Mn₃Si₂Se₆ [P3̄1c], transition: Curie / HSE06 fit to orders / mean-field T_C from exchange constants fitted to HSE06 energies of magnetic configurations 151 K / Curie–Weiss temperature Θ_CW from a spin-model fit to HSE06 energies of magnetic orders -219 K
calcite-type vanadium(III) borate, transition: Curie / HSE06 fit to orders / mean-field T_C from exchange constants fitted to HSE06 energies of magnetic configurations 38 K / Curie–Weiss temperature Θ_CW from a spin-model fit to HSE06 energies of magnetic orders 38 K / magnon bandwidth from HSE06 energy mapping 22 meV / spin stiffness D (HSE06, fit to magnetic orderings) 19 meV Å²
BaAg2MnV2O8 [P-3], transition: Curie / HSE06 fit to orders / mean-field T_C from exchange constants fitted to HSE06 energies of magnetic configurations 3 K / Curie–Weiss temperature Θ_CW from a spin-model fit to HSE06 energies of magnetic orders 3 K / magnon bandwidth from HSE06 energy mapping 0.000 meV / spin stiffness D (HSE06, fit to magnetic orderings) 1 meV Å²
Ni₂FeO₂(BO₃) [Pbam], transition: Curie / HSE06 fit to orders / mean-field T_C from exchange constants fitted to HSE06 energies of magnetic configurations 292 K / Curie–Weiss temperature Θ_CW from a spin-model fit to HSE06 energies of magnetic orders -94 K; vs measured: Curie-Weiss temperature -832 K
NiMnSc₂O₆ [P2₁/c], transition: Curie / HSE06 fit to orders / mean-field T_C from exchange constants fitted to HSE06 energies of magnetic configurations 24 K / Curie–Weiss temperature Θ_CW from a spin-model fit to HSE06 energies of magnetic orders 23 K / magnon bandwidth from HSE06 energy mapping 11 meV / spin stiffness D (HSE06, fit to magnetic orderings) 3 meV Å²